First-principles data

LiZrAsO<sub>5</sub> [C2/c] by r²SCAN => mean distance from the Li site to its 7 nearest neighbours 2.391 Å
LiGeTaO<sub>5</sub> [C2/c] by r²SCAN => mean distance from the Li site to its 7 nearest neighbours 2.520 Å